Calculated properties

r²SCAN+rVV10//rev-vdW-DF2 run on TaF5 on Si-terminated TaSi2(10-12) with 6.5 I atoms per nm² preadsorbed, periodic surface cell of 1.53 square nanometres (remark: the same calculation in rev-vdW-DF2 missed its lab check on clean surfaces; the surface itself rearranges; an adsorbed state may be short-lived; the search may have missed a lower arrangement of the layer; it binds differently on the clean surface) finished: ΔE_ads relative to the clean surface (positive = weaker adsorption) = 0.26 eV
ωB97M-V//r²SCAN+rVV10 run on fluorinated rutile SnO2(110), with 9.3 F per nm², reaction Sn* + 4 F* + 2 Hacnac(g) → Sn vacancy + SnF2(acnac)2(g) + 2 HF(g) (acnac = 4-iminopent-2-en-2-olate) at a top Sn atom (originally bonded to 5 O and 1 F), 1.29 nm² cell (remark: r2SCAN+rVV10 missed its lab check on which materials etch; sensitive to the slab's thickness) finished: ΔE_overall per atom removed = 4.87 eV
a mean-field microkinetic model on RPBE//rev-vdW-DF2 (worse than guessing on published processes) run on thermal ALD TaN grown on N-terminated (10-11) ε-TaN with Ta(CH3)3Cl2 and (CH3)3CNH2 dosed in that order, doses: 10 Pa for 2 s then 100 Pa for 10 s, with 5 s purges (remark: this model missed its lab check; the model lacks some of a nitride's states, so a lack of growth may be false; growth from the precursor alone may be false; the model has no sink for the precursor's carbon, so any that stays limits growth; no growth of TaN, with solid C favoured; that may be false, as this functional puts deposition too far uphill) finished: net N atom uptake per ALD cycle at 100 °C = 0.00 atoms/nm², net Ta atom uptake per ALD cycle at 100 °C = 0.00 atoms/nm², net N atom uptake per ALD cycle at 200 °C = 0.00 atoms/nm², net Ta atom uptake per ALD cycle at 200 °C = 0.00 atoms/nm², net N atom uptake per ALD cycle at 300 °C = 0.00 atoms/nm², net Ta atom uptake per ALD cycle at 300 °C = 0.00 atoms/nm²
PBEsol on HSE06 geometries run on HfO2 (Pca21), Ti on Hf's site next to Zr on Hf's site, charge -2, spin 1, about C1 symmetry, nucleus: Hf with 7 O at 2.06 to 2.22 Å, 3.45 Å from the atom with the most spin (remark: hardly checked against measurements for such a metal; the electron may be partly the host's own; the isotropic part lacks core polarization) finished: isotropic hyperfine coupling constant of ¹⁷⁷Hf = 5.33 MHz, ¹⁷⁷Hf anisotropic hyperfine parameter b (A∥ = a + 2b) = -0.26 MHz
rev-vdW-DF2 run on SiH3N(CH3)2 on Si-terminated tetragonal WSi2(112) in the presence of preadsorbed chlorine (8.0 × 10¹⁴ atoms/cm²), periodic surface cell of 1.24 square nanometres (remark: the surface itself rearranges; the layer has a lower arrangement that the search missed; may include a further rebuilding of the surface) finished: intramolecular C–N bond length of the adsorbed species = 1.45 Å, intramolecular N–Si bond length of the adsorbed species = 1.74 Å, maximum Si–H bond distance in the adsorbate = 1.50 Å
r²SCAN ΔSCF on r²SCAN+rVV10 geometries run on bare W(110), surface W atom (bonded to 10 W, and to 2 Cl of the adsorbate; 0.1 Å above the adsorbate-free surface's top heavy atom) beside reacted SnCl4 (split into Sn (on W) and 4 × Cl (on W)), coverage 0.88 per nm² (remark: its lab check passed, but had no case like this; other products may be lower) finished: W 4f7/2 binding energy (referenced to the Fermi level, calibrated to one measured line) = 31.46 eV, W 4f7/2 CLS relative to the substrate component = 0.07 eV, W 4f7/2 initial-state shift vs. the substrate line = 0.26 eV, screening component of the substrate-referenced tungsten 4f7/2 binding-energy shift = -0.19 eV
r2SCAN run on ordered Ga0.25Al0.75P (P-43m), Ba(Al), atomically ordered alloy finished: minimum Ba–P interatomic distance in charge state 0 = 2.83 Å, Ba off-site displacement, q = 0 = 0.51 Å, minimum Ba–P interatomic distance in charge state -1 = 2.88 Å, Ba off-site displacement, q = -1 = 0.42 Å
ωB97M-V/SMD//B3LYP-D4 run on second transition state of water-phase Si-N scission in the silicon nitride model Si(OH)2F-NHSiH3 by a HF/H3PO4 etchant, 3 further explicit waters, etchant at 1 mol/L, its parts already together, associative path; at this point: Si-F forms and H transfer finished: Wiberg bond order (WBO) of the silicon–nitrogen bond to the leaving group = 0.49, intrinsic atomic orbital (IAO) charge on the Si center = 1.89 e, leaving N atom charge (IAO) = -0.94 e, WBI(Si–F, forming) = 0.14
r²SCAN+rVV10 run on Ge(111), with one Br on each top Ge atom, etch step (*Ge)2GeBr2 + Cl(g) → (*Ge)GeBr2Cl + *Ge• (Cl• breaking the Ge-Ge back bond; once the site has reacted with 1 Br2), 1.25 nm² cell (remark: an adsorbed atom starts beneath the surface; includes the strain of a crowded layer; its electronic state is in doubt; other bonds change too; without the halogen atom's spin-orbit coupling) finished: zero-point energy correction to the reaction energy, from separated reactants to product = 0.02 eV
PBEsol ΔSCF on r²SCAN geometries run on m-ZrO2, Al(Zr)–Al(Zr) complex, charge 0, atom: Zr with 6 O at 2.00 to 2.26 Å, 3.6 Å from the defect (remark: such values missed their lab check, which had only other elements) finished: EB(Zr 3d) − EB(Zr 3d, perfect crystal) = 0.01 eV
r2SCAN run on a-In-Zn-O (cation ratio In:Zn = 1:2), O atom (bonded to 1 In and 3 Zn; 3.50 Å from the defect) at an O vacancy holding one H (charge -1; as H on metal; the missing O was bonded to 4 Zn; nearest metals Zn at 1.6 Å, Zn at 1.6 Å, Zn at 1.8 Å, Zn at 2.1 Å and Zn at 3.3 Å) (remark: not checked against measurements; a learned potential made the glass; it may ionize in a larger cell; metals trap two of the electrons, and in HSE06 such forms are almost never as stable as charge +1; without the cell's charged background, about 0.2 eV higher per unit of positive charge; with the core hole its sign may differ) finished: initial-state O 1s core-level binding energy shift relative to the O average in the defect-free film = 0.16 eV, change in the atom's initial-state O 1s binding energy on introducing the defect = -0.05 eV
harmonic transition-state theory on optB88-vdW//rev-vdW-DF2 run on loss of one Cl atom from adsorbed RuCl4 to the Ru(0001) surface, leaving RuCl3* and Cl*, at an aluminum precoverage of 13.8 atoms per nm², periodic surface cell of 1.02 square nanometres (remark: the same calculation in rev-vdW-DF2 missed its lab check on clean surfaces' barriers; may be too fast, as any rise to the separated fragments isn't counted; further bonds break past the saddle) finished: log₁₀ of the forward rate constant kf (s⁻¹) at 200 °C = 9.2, log₁₀ of the forward rate constant kf (s⁻¹) at 300 °C = 9.9, log₁₀ of the forward rate constant kf (s⁻¹) at 400 °C = 10.4, log10 of the probability of reaction per surface impingement from the gas at 300 °C = 0.0
r2SCAN run on alpha-quartz SiO2, Va(O)–H(i) complex, spin-polarized, total moment 1 μB at charge state 0 and 0 μB at charge state -1, not the lowest-energy structure but a metastable one at charge state 0 (remark: one charge is never the lowest (negative U)) finished: configuration-coordinate difference ΔQ between the q = 0 and q = -1 equilibrium geometries = 8.38 amu^½ Å, largest atom displacement on changing charge state, 0/-1 = 1.51 Å
r2SCAN run on Ta4N3 (I4/mmm), Ni(N), vacancy-ordered rock-salt structure, lowest-energy inequivalent site (remark: not checked against measurements; the ideal crystal is unstable in this method) finished: solution energy of Ni relative to bulk Ni and N2 = 4.81 eV
r²SCAN + Landauer transport run on Sn-doped Σ3 (111)[1-10] coherent twin grain boundary of fcc Rh, substitutional at Rh site, 1.33 solute atoms/nm² (remark: this method missed its lab check on pure metals' clean boundaries; the solute hardly binds there; the solute's site lies off the boundary plane; may not be converged) finished: segregation-induced change in GB specific resistance = 0.0819 fΩ m², RA product = 0.156 fΩ m², average electron reflection coefficient = 25.6 %, Landauer–Büttiker conductance per unit area = 1.646 ×10¹⁵ S/m²
ωB97M-V//r²SCAN+rVV10 run on surface-fluorinated α-Al2O3(0001), 10.2 F nm⁻², ligand transfer F* + SnCl4 → Cl* + SnFCl3, which hands Cl to a top Al atom (originally bonded to 2 O and 2 F), in-plane supercell area: 1.37 nm2 (remark: not checked against measurements; the starting site has a lower form) finished: initial-state adsorption energy E_ads (negative values indicate binding) = -0.68 eV, overall reaction energy, separated reactants to separated products = 0.53 eV, final-state energy before desorption, relative to the separated reactants = -0.66 eV, desorption energy of the product molecule = 1.18 eV
PBE0-D3(BJ)//ωB97X-D3(BJ) (ωB97X-V for some structures) run on gas-phase reaction between WOF4 and Si2H6 yielding the addition product W(SiH3O)(SiH3)F4 (remark: not checked against measurements) finished: ΔH‡ (298 K, singlet path, vs. separated reactants) = 152.9 kJ mol⁻¹
r2SCAN run on rhombohedral LaAlO3 (R-3c), Sr(La)–H(i) complex, most stable geometry for each charge state (remark: rough, as the host's stress is far from linear; the pair may not be bound; not checked against measurements) finished: lowest eigenvalue of the elastic dipole tensor in charge state -2, with the Fermi level at the VBM (positive for lattice expansion) = -1.9 eV, middle principal elastic dipole moment at charge -2, Fermi level at VBM (sign convention: positive expands the crystal) = 12.4 eV, maximum eigenvalue of the elastic dipole tensor Pij for q = -2 and EF = E_VBM (positive = expansive) = 14.8 eV
rev-vdW-DF2//r²SCAN+rVV10 run on bulk ZrF4 (C2/c), etch reaction ZrF4(s) + 3 Hacnac(g) → ZrF(acnac)3(g) + 3 HF(g) (acnac = 4-iminopent-2-en-2-olate) (remark: only r2SCAN+rVV10 has a lab check's verdict) finished: ΔE_overall per atom removed = 2.55 eV
HSE06 on r²SCAN geometries run on amorphous In-Ga-Zn oxide (In:Ga:Zn = 10:1:1), Ga atom (bonded to 4 O at 1.81 to 1.87 Å), defect-free, quenched sample 5 (remark: such values missed their lab check; a learned potential made the glass) finished: gallium-71 quadrupolar coupling C_Q = -9.1 MHz
HISS run on Ga-on-Hf substitutional defect near the amorphous HfO2/amorphous In3GaZn2O8 heterointerface, 1.2 Å into the amorphous HfO2 from interface 2, at a site bonded to 6 O, Fermi level at the VBM of amorphous In3GaZn2O8, against α-Ga and hcp Hf (remark: one site in one model; a hybrid's energy for a metal is a doubtful reference; not checked against measurements) finished: formation energy, charge state +1 = 4.71 eV, formation energy, charge state 0 = 7.46 eV, formation energy, charge state -1 = 9.20 eV
r2SCAN run on a-InGaZnO (In:Ga:Zn = 2:1:2), O atom (bonded to 1 In, 1 Ga and 2 Zn; 3.52 Å from the defect) at interstitial H (charge -1; as a hydroxyl; nearest metals In at 2.6 Å, In at 2.6 Å, Zn at 2.8 Å, In at 2.9 Å and Zn at 3.1 Å) (remark: such values missed their lab check; a learned potential made the glass; it may ionize in a larger cell; metals trap two of the electrons, and in HSE06 such forms are almost never as stable as charge +1) finished: electric quadrupole coupling constant C_Q of the O-17 nucleus = -3.32 MHz, quadrupolar asymmetry = 0.76
HSE06 on r²SCAN geometries run on amorphous Ga-Zn oxide (Ga:Zn = 1:5), Zn atom (bonded to 4 O at 1.94 to 2.07 Å), defect-free, quenched sample 6 (remark: such values missed their lab check; a learned potential made the glass; the sign means little, as η is near 1) finished: QCC C_Q for Zn-67 = -16.6 MHz
r²SCAN on HSE06 geometries run on wurtzite ZnO (P63mc), N(O)–Na(Zn) complex, charge state +2, total spin 1, approximate point group C1 (remark: such values missed their lab check; not corrected for spin contamination) finished: ZFS parameter D (spin-spin only) = 33471 MHz, magnitude of the zero-field splitting parameter E (spin-spin contribution only) = 150 MHz
binary-encounter-Bethe (BEB) theory on G0W0 levels//ωB97X-D3(BJ) run on gaseous BMe(NEtMe), name: (ethylmethylamido)(methyl)boron (remark: not checked against measurements) finished: electron energy at which the ionization cross section peaks = 72 eV
ωB97X-D3(BJ) run on activated complex of the bimolecular gas-phase abstraction in which Ga(C2H5)3 and CF3 react to form Ga(C2H4)(C2H5)2 and CHF3, doublet pathway finished: d(C–H) of the breaking bond = 1.28 Å, MBO of the breaking C–H bond = 0.64, distance between the C and H atoms of the bond being made = 1.45 Å, Mayer bond order (MBO) of the C–H bond being formed = 0.41
LAK on r²SCAN geometries run on a-InGaZnO (In:Ga:Zn = 1:1:4), O atom (bonded to 1 In, 1 Ga and 2 Zn; 3.64 Å from the defect) at an O vacancy (charge +2; the missing O was bonded to 1 In, 1 Ga and 2 Zn; nearest metals Zn at 2.1 Å, Zn at 2.3 Å, Ga at 2.3 Å, In at 2.6 Å and Ga at 2.9 Å) (remark: such values missed their lab check; a learned potential made the glass; the sign means little, as η is near 1) finished: electric quadrupole coupling constant C_Q of the O-17 nucleus = 2.25 MHz
RPBE//rev-vdW-DF2 run on decomposition of surface-bound SiHCl3 to surface-bound SiCl3 and H on Si-terminated CoSi2(111) bearing an EtCp precoverage of 3.4 per nm², periodic surface cell of 1.49 square nanometres (remark: the layer has a lower arrangement that the search missed; the barrier may be too high, as the path starts above the reactants' lowest state; the layer rearranges into a higher form than its reference, and a lower one may exist; the barrier may be too low, as DFT didn't follow the whole path) finished: Ea,app (from the gas-phase reactant) = 3.28 eV
HSE06 run on near-interface oxygen vacancy in a-ZrO2/a-Al2O3, d = 0.1 Å from interface 1 into a-Al2O3, first shell 2 Al / 1 Zr (remark: one site in one model) finished: total spin magnetization in charge state 0 = 0.00 μ_B, closest Al–Al distance across the vacancy at charge 0 = 2.61 Å
r²SCAN+rVV10 run on GaN(0001):F (3 F per 4 top Ga), reaction GaBr2* + F* + HBr(g) → GaBr3* + HF(g) at a top Ga atom (originally bonded to 3 N and 3 F), in-plane supercell area: 1.40 nm2 (remark: not checked against measurements; a state may be metastable; the polar slab has an unscreened field) finished: reaction energy for uptake of the ligand = -0.49 eV
harmonic transition-state theory on optB88-vdW//rev-vdW-DF2 run on the reaction Hf(N(CH3)2)4* + H* → Hf(N(CH3)2)3* + HN(CH3)2* on Si-terminated HfSi(210) (axes b < c < a) (remark: the same calculation in rev-vdW-DF2 missed its lab check on barriers; the saddle is only one stage's, and another may be higher; DFT didn't follow the whole path) finished: log10 of the forward rate coefficient in s⁻¹ per surface site at 200 °C, for unit coverages of the reactants = 1.7, log10 of the forward rate coefficient in s⁻¹ per surface site at 300 °C, for unit coverages of the reactants = 3.7, log10 of the forward rate coefficient in s⁻¹ per surface site at 400 °C, for unit coverages of the reactants = 5.1, log10 kb (s⁻¹ per site, unit coverages) at 300 °C = -4.4
rev-vdW-DF2 run on Si(100)-(2×1), with one H on each dimer atom, band of the C-N stretch of N bonded to C and Mo (mixed with the Mo-N stretch of N bonded to C and Mo; the 3rd highest in wavenumber of 3 such; 2 modes per cell) at the reacting site after the step Si-H* + Mo(NtBu)2(NMe2)2 → Si-Mo(NtBu)2(NMe2)* + HNMe2, 1.2 nm² cell (remark: not checked against measurements; the product may have lower forms) finished: integrated IR absorption intensity per cell, polarised along the surface normal = 0.0 km/mol